{"formula": "one added water molecule (whole or as two hydroxyls) in amorphous In-Ga oxide (In:Ga = 1:2)", "case": "at a site beside a void where it rests at charge 0 as two hydroxyls, with O bonded to Ga at 1.84 Å, Ga at 1.94 Å, and O bonded to Ga at 1.93 Å, Ga at 2.01 Å", "xc": "hybrid DFT (HSE06)", "remark": "a learned potential made the glass; not checked against measurements, and a related check on crystals missed; one site in one model", "dissociation energy ΔE_diss (intact molecule → two hydroxyls) [eV]": -0.92}
{"formula": "gas-phase dissociative ionization e⁻ + ZrCl4(thf) → ZrCl3(thf) + Cl⁺ + 2 e⁻", "case": "thf: tetrahydrofuran", "xc": "PBE0-D3(BJ)//ωB97X-D3(BJ)", "remark": "not checked against measurements", "0 K thermochemical limit for the reaction [eV]": 17.67}
{"formula": "pseudomorphic V on the bare W-face of WC(0001)", "xc": "r²SCAN+rVV10", "remark": "this method missed its lab check on wetting", "energy change per atom on transferring metal from its unstrained bulk to monolayer 1 (negative when it wets) [eV]": 0.02, "film growth energy per atom for monolayer 2, referenced to the relaxed bulk metal [eV]": -0.03, "film growth energy per atom for monolayer 3, referenced to the relaxed bulk metal [eV]": 0.15, "Δγ = (E_ML/sub − E_sub − N E_bulk)/A [J m-2]": 0.04, "E_b(1 ML) = (E_slab + N E_atom − E_ML/slab)/N [eV]": 4.89}
{"formula": "HfCl4 on dimer-reconstructed diamond(100) (2×1) with a single H on each dimer atom", "case": "undissociated, 0.99 molecules/nm²", "xc": "RPBE-D3//r²SCAN+rVV10", "remark": "not checked against measurements", "energy of adsorption, negative when adsorption is favorable [eV]": -0.38}
{"formula": "reaction Ru(tmm)* → Ru(CH2C(CH)CH2)* + H* on Ru(0001) precovered with 11.8 O per nm²", "case": "1.02 nm² cell, tmm: trimethylenemethane", "xc": "r²SCAN+rVV10//rev-vdW-DF2", "remark": "this method puts whole depositions too far uphill", "ΔE of reaction with adsorbates at infinite separation [eV]": 0.93}
{"formula": "the reaction HN(CH3)2* → N(CH3)2* + H* on Al-terminated γ-TiAl(110)", "xc": "r²SCAN+rVV10//rev-vdW-DF2", "remark": "not checked against measurements; the slab's lower magnetic state isn't used", "ΔE of reaction with adsorbates at infinite separation [eV]": -0.34}
{"formula": "one Ar atom on free-standing graphene with a six-atom hole (one ring) whose 6 rim atoms each carry one H", "xc": "rev-vdW-DF2 on r²SCAN+rVV10 geometries", "remark": "r2SCAN+rVV10 missed its lab check on the few such cases measured", "physisorption energy E_phys (negative if exothermic) [eV]": -0.113}
{"formula": "amorphous In-Ga-Zn oxide (In:Ga:Zn = 4:2:3)", "case": "O atom (bonded to 2 In and 2 Zn at 2.05 to 2.10 Å), defect-free, quenched sample 3", "xc": "HSE06 on r²SCAN geometries", "remark": "such values missed their lab check; a learned potential made the glass", "oxygen-17 quadrupolar coupling C_Q [MHz]": 3.06}
{"formula": "TeCl(SH)⁻(g) → Te(SH)(g) + Cl⁻(g)", "xc": "ωB97M-V//ωB97X-D3(BJ)", "remark": "not checked against measurements", "0 K dissociation energy [eV]": 0.98}
{"formula": "O3 adsorbed on Pt(111)", "xc": "rev-vdW-DF2", "remark": "this method missed its lab check on binding energies", "ΔG of adsorption at 200 °C and a pressure of 10 Pa, harmonic adsorbate model [eV]": -0.63, "ΔG of adsorption at 300 °C and a pressure of 10 Pa, harmonic adsorbate model [eV]": -0.38, "ΔG of adsorption at 400 °C and a pressure of 10 Pa, harmonic adsorbate model [eV]": -0.14}
{"formula": "interstitial O in amorphous InGaZnO4 of low density (4.75 g/cm³)", "case": "at a site where it rests at charge 0 as a peroxide ion, with O bonded to Zn at 1.92 Å, In at 2.20 Å, and O bonded to In at 2.14 Å, In at 2.31 Å", "xc": "DFT (r2SCAN)", "remark": "a learned potential made the glass; not checked against measurements, and a related check on crystals missed; the RPA puts such levels lower in energy; one site in one model; includes a lasting rearrangement of the glass", "E_c − ε(2-/0) [eV]": 0.67}
{"formula": "IrSi(011) slab with one Hf atom substituted at the Ir site 3.5 Å below its Si-terminated surface", "case": "lattice constants ordered b < a < c", "xc": "RPBE on rescaled rev-vdW-DF2 geometries", "remark": "the same calculation in rev-vdW-DF2 missed its lab check on pure metals; a whole plane shifted sideways, so it may depend on the slab's size", "energy to replace one iridium atom with hafnium using the elemental solids as reservoirs [eV]": 0.11}
{"formula": "clean TiN (100) facet", "case": "reaction MoO2Cl2 → MoO2Cl* + Cl* at a full inhibitor layer of ethanethiol (bound by EtSH → C2H5S* + ½ H2; 5.0 per nm²), less one molecule per cell,, supercell area of 1.78 nm²", "xc": "optB88-vdW//r²SCAN+rVV10", "remark": "not checked against measurements; its electronic state is in doubt; other bonds change too; the inhibitors move aside, over an unknown barrier", "ΔE_rxn (separated reactants → adsorbed products) [eV]": -2.68}
{"formula": "OH-terminated a-WO3 (4.1 OH/nm²) as a model for tungsten native oxide", "case": "reaction O-H* + HfI4 → O-HfI3* + HI, supercell area of 1.46 nm²", "xc": "r²SCAN+rVV10", "remark": "this method missed its lab check on barriers; one patch of a glass that a learned potential made", "ΔE‡ (from the adsorbed state) [eV]": 0.64, "transition-state energy relative to the separated reactants [eV]": -0.63}
{"formula": "otherwise Cl-saturated Si(001)(2×1)", "case": "reaction SiH4(g) → SiH3* + H* (dissociative adsorption) at the two atoms of one dimer (bare Si and bare Si), surface supercell of 2.36 nm²", "xc": "HSE06-D3(BJ)//r²SCAN+rVV10 with a CCSD(T) cluster correction", "remark": "not checked against measurements", "adsorption energy of the reactant before it reacts (negative values mean binding) [eV]": -0.52, "E(product) − E(separated reactants) [eV]": -2.39}
{"formula": "the gas-phase dissociation NbCl5(OH2)⁺ → NbCl5⁺ + H2O", "xc": "ωB97M-V//ωB97X-D3(BJ)", "remark": "not checked against measurements", "0 K dissociation energy [eV]": 1.11}
{"formula": "SnY3C", "sg": "Pm-3m", "case": "crystal structure from r2SCAN", "xc": "LAK + Boltzmann transport with a constant relaxation time", "remark": "the same calculation in r2SCAN missed its lab check on Hall coefficients for a constant mean free path", "ordinary low-field Hall coefficient R_H at 295 K (negative for electrons) [×10⁻¹⁰ m³/C]": -5.75}
{"formula": "wurtzite AlN with 33.3% Zn and 16.7% V on the cation sublattice", "case": "fully relaxed, single Al24Zn16V8N48 SQS", "xc": "r²SCAN+rVV10", "Bader charge of Al (average) [e]": 2.50, "Bader charge of V (average) [e]": 1.98, "Bader charge of Zn (average) [e]": 1.12, "Bader charge of N (average) [e]": -1.95}
{"formula": "6-atom Au cluster on a θ-TaN(0001) slab whose next N plane is replaced entirely by NH", "case": "best structure from the search, no reaction with the substrate", "xc": "RPBE", "remark": "the same calculation in r2SCAN+rVV10 missed its lab check; a larger cell may hold a lower, longer shape; an idealized termination", "−E_form per atom of the adsorbed cluster, relative to isolated adatoms (positive = stable) [eV]": 0.95, "E/atom above the bulk metal [eV]": 0.74, "average energy per atom needed to remove all atoms of the cluster from the surface to vacuum as free atoms [eV]": 1.72, "energy to split into supported clusters of 4 and 2 atoms [eV]": 1.78, "energy to split into supported clusters of 3 and 3 atoms [eV]": 1.41}
{"formula": "gas-phase dissociative ionization e⁻ + Hf(MeCp)2Me(OMe) → Hf(MeCp)Me(OMe) + MeCp⁺ + 2 e⁻", "xc": "PBE0-D3(BJ)//ωB97X-D3(BJ)", "remark": "not checked against measurements; a ground state's spin is unsure", "0 K thermochemical limit for the reaction [eV]": 11.83}
{"formula": "SiMe3(NHSiMe3) adsorbed on bare RuO2(110)", "case": "coverage 0.85 per nm², intact", "xc": "r²SCAN+rVV10", "remark": "this method missed its lab check; the slab's magnetism is unchecked; the slab's magnetism is probably much exaggerated", "energy of adsorption, negative when adsorption is favorable [eV]": -2.36}
{"formula": "the reaction Mo((CH3)3CN)2(N(CH3)2)2* + O* → Mo((CH3)3CN)2(CH3NCH2)(N(CH3)2)* + OH* on Mo(321)", "xc": "harmonic transition-state theory on optB88-vdW//rev-vdW-DF2", "remark": "the same calculation in rev-vdW-DF2 missed its lab check on barriers; only an estimate, as no saddle converged", "200 °C forward rate constant per site at unit coverages, log10(k/s⁻¹)": 0.6, "300 °C forward rate constant per site at unit coverages, log10(k/s⁻¹)": 2.6, "400 °C forward rate constant per site at unit coverages, log10(k/s⁻¹)": 3.9, "300 °C reverse rate constant per site at unit coverages, log10(k/s⁻¹)": -2.0}
{"formula": "otherwise bare GaN(10-10)", "case": "reaction NH2* → NH* + H* (decomposition of an adsorbed fragment; the group's H moves to a surface N atom that is three or more bonds from its site, and its N atom bonds to a surface Ga atom that is two bonds from its site) at two bonded surface atoms (Ga-NH2 and N-H), surface supercell of 1.32 nm²", "xc": "r²SCAN+rVV10", "remark": "this method missed its lab check on barriers", "transition-state energy relative to an intermediate [eV]": 1.52, "energy barrier of the reverse step [eV]": 1.13}
{"formula": "homogeneous gas-phase protolytic reaction between WOF4 and HCl producing WOClF3 and HF", "xc": "ωB97X-D3(BJ)", "Δ_rS(298 K, 1 bar) [J/(mol K)]": 9.3, "ZPE correction to ΔH_rxn [kJ/mol]": 3.9}
{"formula": "α-cristobalite SiO2(101) with 4.9 single silanols per nm²", "case": "reaction O-HfI3* + H2S → O-HfI2(SH)* + HI (co-reactant's ligand exchange; following O-H* + HfI4 → O-HfI3* + HI; the grafted Hf is bonded to one O and one OH of the surface), 1.63 nm² cell", "xc": "ωB97M-V//r²SCAN+rVV10", "remark": "r2SCAN+rVV10 missed its lab check on barriers", "transition-state energy relative to the adsorbed state [eV]": 1.09, "transition-state energy relative to the separated reactants [eV]": 0.62, "reverse activation energy from the adsorbed products [eV]": 0.43, "overall reaction barrier, maximum energy rise from any state to a subsequent state, including product desorption [eV]": 1.09}
{"formula": "gas-phase dissociation SnMeF2 → SnMeF + F", "xc": "ωB97M-V//ωB97X-D3(BJ)", "remark": "not checked against measurements", "bond strength (BDE, 0 K) [eV]": 3.55}
{"formula": "reaction ScCpCl* → ScCl* + (Cp)* on Al/Sc-terminated Al3Sc(111)", "xc": "rev-vdW-DF2", "remark": "this method puts whole depositions too far uphill", "ΔE of reaction with adsorbates at infinite separation [eV]": 0.93}
{"formula": "a-In2O3", "case": "In atom (with a share of the trapped electrons; neighbours O at 2.16, 2.19, 2.24, 2.28 and 2.36 Å; nearest metal In at 3.07 Å; 1.8 Å from the defect) at an O vacancy (charge 0; the missing O was bonded to 4 In; nearest metals In at 1.6 Å, In at 1.8 Å, In at 2.4 Å, In at 2.5 Å and In at 3.7 Å)", "xc": "LAK ΔSCF on r²SCAN geometries", "remark": "not checked against measurements; a learned potential made the glass", "indium 3d core-level binding energy minus its mean value in the film without defects [eV]": -0.30}
{"formula": "t-HfO2:Be (P42/nmc) with 6.25% Be on the cation sublattice and 3.12% charge-compensating V_O on the O sublattice", "case": "fully relaxed, single Hf30Be2O62 SQS", "xc": "HSE06 on r²SCAN+rVV10 geometries", "remark": "not checked against measurements; the tetragonal cell is distorted, and is tetragonal only on average", "calculated bandgap energy (counting any defect levels) [eV]": 5.76}
{"formula": "gas-phase ion-pair formation e⁻ + MoCl5(NHtBu) → MoCl5⁻ + NHtBu⁺ (rearranged) + e⁻", "xc": "B2GP-PLYP-D3(BJ)//ωB97X-D3(BJ)", "remark": "not checked against measurements; the neutral has a lower form", "0 K thermochemical limit for the reaction [eV]": 2.86}
{"formula": "hydroxylated β-Ga2O3(010), with 5.8 terminal OH and 5.8 bridging OH per nm²", "case": "reaction O-H* + SnCl4 → O-SnCl3* + HCl (first ligand exchange), 1.37 nm² cell", "xc": "RPBE//r²SCAN+rVV10", "remark": "not checked against measurements", "adsorption energy of the reactant before it reacts (negative values mean binding) [eV]": -0.19, "energy of reaction between isolated reactants and isolated products [eV]": 0.60, "energy of the separated products relative to the separated reactants, at the best site found [eV]": 0.28, "E_rxn with the gaseous product still adsorbed, relative to the separated reactants [eV]": 0.95, "E_des (product) [eV]": -0.35}
{"formula": "AlN(0001) with 3/4 ML NH2 and 1/4 ML NH3 on the top-layer Al atoms", "case": "reaction N-H* + HfCpCl3 → N-HfCl3* + CpH (HfCpCl3 = trichloro(cyclopentadienyl)hafnium), supercell area of 1.00 nm²", "xc": "rev-vdW-DF2//r²SCAN+rVV10", "remark": "r2SCAN+rVV10 missed its lab check on barriers; the polar slab has an unscreened field; the saddle may be that of another motion", "ΔE‡ (from the adsorbed state) [eV]": 1.55, "transition-state energy relative to the separated reactants [eV]": 0.99}